Computed values

* one NH3 molecule on unsupported monolayer h-BN containing a four-vacancy cluster (one N site and its three first neighbors) with substitutional O at its 6 edge sites, permeation TS: r2SCAN+rVV10 distance of its centre of mass from the sheet's mid-plane 0.14 Å, lateral distance of its centre of mass from the defect's centre 0.03 Å, acute angle between the line from the molecule's N to the mean of its H and the sheet's normal 17 degrees, Bader charge of the molecule -0.02 e, shortest distance from the molecule's H to the sheet's O 1.92 Å, longest N-H bond length in the molecule 1.003 Å
* one N2 molecule on free-standing graphene with a six-atom hole (one ring) whose 6 rim atoms are replaced by O, in its physisorption well: r2SCAN+rVV10 distance of its centre of mass from the sheet's mid-plane 2.22 Å, lateral distance of its centre of mass from the defect's centre 0.14 Å, acute angle between the molecule's axis and the sheet's normal 83 degrees, Bader charge of the molecule 0.00 e, shortest distance from the molecule's N to the sheet's O 3.15 Å, N-N bond length in the molecule 1.099 Å
* one NH3 molecule on a defect-free, unsupported hexagonal SiO2 bilayer membrane, at the bottom of the physisorption potential well: r2SCAN+rVV10 distance of its centre of mass from the sheet's mid-plane 4.02 Å, angle between the line from the molecule's N to the mean of its H and the normal that points away from the sheet 9 degrees, Bader charge of the molecule 0.01 e, shortest distance from the molecule's H to the sheet's O 2.70 Å, shortest distance from the molecule's N to the sheet's O 3.17 Å, longest N-H bond length in the molecule 1.016 Å
* one H2O molecule on free-standing monolayer 1H-WS2 with two S vacancies, one in each face and as close as they can be, at the bottom of the physisorption potential well: r2SCAN+rVV10 (remark: the molecule can also react with the sheet) distance of its centre of mass from the sheet's mid-plane 3.62 Å, lateral distance of its centre of mass from the defect's centre 0.13 Å, angle between the line from the molecule's O to the mean of its H and the normal that points away from the sheet 111 degrees, Bader charge of the molecule -0.04 e, shortest distance from the molecule's H to the sheet's W 3.12 Å, longest O-H bond length in the molecule 0.969 Å